DFT results

rubidium lithium molybdate (P63)
functional: PET-OMat-S (machine-learned potential)
remark: doubtful: the cell is unstable against strain in DFT
C44: 3.89 GPa
ν_H: 0.341
longitudinal acoustic velocity (polycrystalline average): 3.206 km s⁻¹
transverse sound velocity v_t of the polycrystalline aggregate: 1.574 km s⁻¹
Debye temperature from elastic constants: 197.8 K

half-Heusler TiCoSb (F-43m)
functional: PBEsol
E_form: -0.72 eV atom⁻¹

InSbSTe2 (Cm)
functional: MS1
remark: doubtful: it relaxed to a cell whose proportions differ from the given one's by over 8%
computed energy band gap: 0.00 eV

In5N2PAs2 (Imm2)
functional: SCAN+rVV10
N(E) within ~0.2 eV of E_F: 0.027 states/eV per atom

Pb3Hg2Se2Te3 (Immm)
functional: OFR2
computed energy band gap: 0.00 eV

V3C (Pnma)
functional: r2SCAN
Debye temperature from elastic constants: 532.2 K

Hf2Co3Si (P63/mmc)
functional: PBEsol
remark: without LO-TO splitting
highest optical phonon frequency at Γ: 410 cm^-1

Zn2CdS3 (Cmc21)
functional: r2SCAN
length of lattice vector a: 11.78 Å
lattice parameter b: 6.804 Å
lattice constant c: 6.401 Å
crystal density: 4.395 g/cm^3
average nearest-neighbor distance: 2.371 Å